First-principles data

According to r²SCAN+D4, Th2GeI2 (R-3m) has a heat of formation of -1.22 eV per atom.

According to DFT-r2SCAN, Zn₂TaN₃ (Cmc2₁, No. 36) has a flatness of the Wulff construction of 1.28 and a ⟨γ⟩_Wulff of 1.541 J m⁻².

According to DFT-r2SCAN, a Ni₃PdSn₄(103̄) slab (P2₁/m, No. 11) (no spin) has a surface energy σ of 1.13 J m⁻².

At the DFT-r2SCAN level, an Y₂GeS(101̄7) slab (R3̄m, No. 166) shows a WF of 3.82 eV.

At the DFT-r2SCAN level, W₃TeO₁₂ (P1, No. 1) shows a mass density of 7.16 g/cm3, a decomposition energy (negative if stable) of 15 meV per atom and a cohesive energy per atom of 5.72 eV per atom.

At the G0W0 from r²SCAN, with the vacuum from r²SCAN level, an Y₃AlO₆(110) slab (Cmc2₁, No. 36) shows a one-shot GW electron affinity at the most stable facet of 0.05 eV and an IP (G0W0, most stable surface) of 6.79 eV.

At the DFT-r2SCAN level, a neutral vacancy on the strontium sublattice in SrCa(O₂)₂ (C2, No. 5) (Sr-rich) shows an E_f of 7.85 eV.

At the DFT-r2SCAN level, Ge₆₄N (Cm, No. 8) (no spin) shows a cell volume per atom of 22.7 Å^3/atom.